DFT results

| Compound | Space group | Case | Functional | Remark | Result |
|---|---|---|---|---|---|
| VCoLa2O6 | P4/mmm, no. 123 | - | DFT (PBEsol) | - | computed Eg 0.00 eV |
| hcp lanthanum | - | +2% (0001) biaxial strain | DFT (r2SCAN) | doubtful | density of electronic states g(E) within roughly 0.2 eV on either side of the Fermi level 1.460 states/eV per atom |
| SbB5N6 | Amm2, no. 38 | - | revPBE | - | computed Eg 0.00 eV |
| HfNbSiGe | Pmmm, no. 47 | under an applied pressure of 10 GPa | DFT (PBEsol) | - | atomic volume 15.8 Å³/atom |